{"formula": "SrSnN (strontium tin nitride)", "sg": "P4/nmm", "xc": "r2SCAN", "resistivity from phonons at 300 K (in the basal plane) [μΩ cm]": 11.84, "resistivity from phonons at 300 K (along c) [μΩ cm]": 222.4, "electron-phonon coupling constant λ": 0.419, "electrons' mean free path at 300 K [nm]": 13.85}
{"formula": "Ta2WGe2Si4", "sg": "C222", "xc": "r2SCAN", "density of states within about 0.2 eV of the Fermi level [states/eV per atom]": 0.203}